r2SCAN run on MgZr2N [R-3m] finished: average on-site force constant of Mg = 60 N/m, average on-site force constant of Zr = 186 N/m, average on-site force constant of N = 172 N/m
r2SCAN run on D03-ordered triiron aluminide, Fe 2p core-level photoemission, reference: LaFePO, in space group 129 finished: Fermi-level-referenced binding energy (BE) = 707.06 eV, chemical shift of the core level = 0.26 eV, initial-state CLS = 0.25 eV, final-state contribution to the core-level shift = 0.01 eV
r2SCAN + spin-orbit coupling run on rhombohedral BiSb3Te6 [R-3m] (remark: The undoped crystal's own electrons and holes change the coefficient by 10 μV/K or more up to 10¹⁸ per cm³ at 300 K, up to 10¹⁹ at 600 K and up to 10²⁰ at 900 K, and the second set's often at heavier doping and lower temperature too. Those values hang on the gap, and on giving electrons and holes the same relaxation time. r2SCAN usually makes a gap too narrow. HSE06 gives these bands a gap of 0.14 eV) finished: conductivity-to-relaxation-time ratio (undoped, a direction, 300 K) = 0.46 ×10¹⁸ per Ω m s, conductivity-to-relaxation-time ratio (undoped, a direction, 600 K) = 3.9 ×10¹⁸ per Ω m s, conductivity-to-relaxation-time ratio (undoped, a direction, 900 K) = 8.9 ×10¹⁸ per Ω m s, intrinsic σ/τ along c at 300 K = 0.14 ×10¹⁸ per Ω m s, intrinsic σ/τ along c at 900 K = 2.9 ×10¹⁸ per Ω m s
r2SCAN run on DyPtSb [F-43m] finished: phonon cutoff frequency = 175 cm^-1, highest long-wavelength LO phonon frequency ωLO = 154 cm^-1, average phonon wavenumber = 117 cm^-1, TD derived from the average phonon frequency = 224 K, maximum phonon gap = 0 cm^-1, zero-point vibrational energy (ZPVE) = 21.7 meV/atom